1. Hg3Li5 in Cmmm, no. 65: r2SCAN volume-specific absorption cross-section σ_abs/V of a small sphere in H₂O (400–700 nm) 16 μm²/μm³, volume-specific absorption cross-section σ_abs/V of a small sphere in H₂O (700–1350 nm) 2.4 μm²/μm³
2. Pd8Ba2As in Amm2, no. 38: r2SCAN volume-specific absorption cross-section σ_abs/V of a small sphere in H₂O (400–700 nm) 19 μm²/μm³, volume-specific absorption cross-section σ_abs/V of a small sphere in H₂O (700–1350 nm) 5.5 μm²/μm³
3. SrPtAuBi2 in P21/m: r2SCAN+rVV10 volume-specific absorption cross-section σ_abs/V of a small sphere in H₂O (400–700 nm) 18 μm²/μm³, volume-specific absorption cross-section σ_abs/V of a small sphere in H₂O (700–1350 nm) 7.3 μm²/μm³
4. RhPdSn in Pnma: r2SCAN volume-specific absorption cross-section σ_abs/V of a small sphere in H₂O (400–700 nm) 20 μm²/μm³, volume-specific absorption cross-section σ_abs/V of a small sphere in H₂O (700–1350 nm) 5.0 μm²/μm³
5. Ti4RuRh3 in P4/mmm: r2SCAN volume-specific absorption cross-section σ_abs/V of a small sphere in H₂O (400–700 nm) 9.0 μm²/μm³, volume-specific absorption cross-section σ_abs/V of a small sphere in H₂O (700–1350 nm) 6.9 μm²/μm³
6. Al3PtCa3 in C2/m, no. 12: r2SCAN volume-specific absorption cross-section σ_abs/V of a small sphere in H₂O (400–700 nm) 30 μm²/μm³, volume-specific absorption cross-section σ_abs/V of a small sphere in H₂O (700–1350 nm) 5.0 μm²/μm³
7. ScMgCu2 in Fm-3m: r2SCAN volume-specific absorption cross-section σ_abs/V of a small sphere in H₂O (400–700 nm) 30 μm²/μm³, volume-specific absorption cross-section σ_abs/V of a small sphere in H₂O (700–1350 nm) 3.8 μm²/μm³
8. Ta2P5 in Pnma, no. 62: r2SCAN volume-specific absorption cross-section σ_abs/V of a small sphere in H₂O (400–700 nm) 7.8 μm²/μm³, volume-specific absorption cross-section σ_abs/V of a small sphere in H₂O (700–1350 nm) 4.2 μm²/μm³
9. Mg4Ga2Al5 in P2/m: r2SCAN volume-specific absorption cross-section σ_abs/V of a small sphere in H₂O (400–700 nm) 6.1 μm²/μm³, volume-specific absorption cross-section σ_abs/V of a small sphere in H₂O (700–1350 nm) 1.4 μm²/μm³
10. GaLa2Se in Cmcm, no. 63: r2SCAN+rVV10 volume-specific absorption cross-section σ_abs/V of a small sphere in H₂O (400–700 nm) 24 μm²/μm³, volume-specific absorption cross-section σ_abs/V of a small sphere in H₂O (700–1350 nm) 9.7 μm²/μm³
11. NiWP8 in P-31c, no. 163: r2SCAN volume-specific absorption cross-section σ_abs/V of a small sphere in H₂O (400–700 nm) 10 μm²/μm³, volume-specific absorption cross-section σ_abs/V of a small sphere in H₂O (700–1350 nm) 3.1 μm²/μm³
12. Sc2Cu2Ga3 in Cmcm: r2SCAN volume-specific absorption cross-section σ_abs/V of a small sphere in H₂O (400–700 nm) 20 μm²/μm³, volume-specific absorption cross-section σ_abs/V of a small sphere in H₂O (700–1350 nm) 6.3 μm²/μm³
13. Mo2Fe in I4/mcm: r2SCAN volume-specific absorption cross-section σ_abs/V of a small sphere in H₂O (400–700 nm) 7.8 μm²/μm³, volume-specific absorption cross-section σ_abs/V of a small sphere in H₂O (700–1350 nm) 3.1 μm²/μm³
14. CeGa2Al2 in I4/mmm: r2SCAN volume-specific absorption cross-section σ_abs/V of a small sphere in H₂O (400–700 nm) 11 μm²/μm³, volume-specific absorption cross-section σ_abs/V of a small sphere in H₂O (700–1350 nm) 4.3 μm²/μm³
15. InNb4C2P in P-6m2, no. 187: r2SCAN volume-specific absorption cross-section σ_abs/V of a small sphere in H₂O (400–700 nm) 11 μm²/μm³, volume-specific absorption cross-section σ_abs/V of a small sphere in H₂O (700–1350 nm) 6.0 μm²/μm³
16. Co2Fe5 in I4/mmm, no. 139: r2SCAN volume-specific absorption cross-section σ_abs/V of a small sphere in H₂O (400–700 nm) 15 μm²/μm³, volume-specific absorption cross-section σ_abs/V of a small sphere in H₂O (700–1350 nm) 5.4 μm²/μm³